Calculated properties

polar o-phase (Pca21) Hf0.5Zr0.5O2 (101) film with 8 layers of metal ions and vacuum on both sides, polar direction c, Hf/Zr/Hf/Zr plane sequence, each surface loses 1 O per 37 Å² cell and gains 2 F per O lost by r2SCAN+rVV10 (remark: not checked against measurements; it may have no barrier to the lower form; only metastable) -> mean bond length of F bound to 1 cation (at the polarization's positive face) 1.91 Å, mean Bader charge of F bound to 1 cation (at the polarization's positive face) -0.70 e, mean cation–F bond length for 2-coordinate F on the positively polarized surface 2.18 Å, average Bader charge of F_2c on the P+ surface -0.78 e, mean cation–O bond length for 3-coordinate O on the positively polarized surface 2.11 Å, average Bader charge of O_3c on the P+ surface -1.29 e